[derived from HSE06, and from the study of self-trapping (r2SCAN, with the carrier's self-interaction removed), with any spin-orbit correction] BeF4Hg [I41/a, tetragonal]: calculated separation of the self-trapped hole level from the CBM (any SOC correction included in the gap) = 1.19 eV
[derived from HSE06, and from the study of self-trapping (r2SCAN, with the carrier's self-interaction removed), with any spin-orbit correction] BiCaHfLaO6 [R3, rhombohedral]: calculated separation of the self-trapped hole level from the CBM (any SOC correction included in the gap) = 2.08 eV
[derived from HSE06, and from the study of self-trapping (r2SCAN, with the carrier's self-interaction removed), with any spin-orbit correction] Zn(NH2)2 [I-42d]: calculated separation of the self-trapped hole level from the CBM (any SOC correction included in the gap) = 2.41 eV
[derived from HSE06, and from the study of self-trapping (r2SCAN, with the carrier's self-interaction removed), with any spin-orbit correction] F30GeHfMg4Sn4 [P1, triclinic]: calculated separation of the self-trapped hole level from the CBM (any SOC correction included in the gap) = 1.28 eV
[derived from HSE06, and from the study of self-trapping (r2SCAN, with the carrier's self-interaction removed), with any spin-orbit correction] F7GaOZn3 [Imm2, orthorhombic]: calculated separation of the self-trapped hole level from the CBM (any SOC correction included in the gap) = 1.84 eV
[derived from HSE06, and from the study of self-trapping (r2SCAN+rVV10, with the carrier's self-interaction removed), with any spin-orbit correction] AsF10K2Sb [P-1, triclinic]: calculated separation of the self-trapped hole level from the CBM (any SOC correction included in the gap) = 1.80 eV
[derived from HSE06, and from the study of self-trapping (r2SCAN, with the carrier's self-interaction removed), with any spin-orbit correction] Ce3K4O9 [Cm, monoclinic]: calculated separation of the self-trapped hole level from the CBM (any SOC correction included in the gap) = 1.09 eV
[derived from HSE06, and from the study of self-trapping (r2SCAN+rVV10, with the carrier's self-interaction removed), with any spin-orbit correction] F5K2OSb [Cm, monoclinic]: calculated separation of the self-trapped hole level from the CBM (any SOC correction included in the gap) = 2.01 eV
[derived from HSE06, and from the study of self-trapping (r2SCAN+rVV10, with the carrier's self-interaction removed), with any spin-orbit correction] Cs6In5AlF18 [P-3m1]: calculated separation of the self-trapped hole level from the CBM (any SOC correction included in the gap) = 1.45 eV
[derived from HSE06, and from the study of self-trapping (r2SCAN, with the carrier's self-interaction removed), with any spin-orbit correction] Dy15O25Tl [P1, triclinic] (remark: 4f levels left out): calculated separation of the self-trapped hole level from the CBM (any SOC correction included in the gap) = 1.58 eV
[derived from HSE06, and from the study of self-trapping (r2SCAN+rVV10, with the carrier's self-interaction removed), with any spin-orbit correction] F8NaO4Rb4VW [P21/m, monoclinic]: calculated separation of the self-trapped hole level from the CBM (any SOC correction included in the gap) = 2.09 eV
[derived from HSE06, and from the study of self-trapping (r2SCAN, with the carrier's self-interaction removed), with any spin-orbit correction] Dy15O24Sb [R3, rhombohedral] (remark: 4f levels left out): calculated separation of the self-trapped hole level from the CBM (any SOC correction included in the gap) = 1.68 eV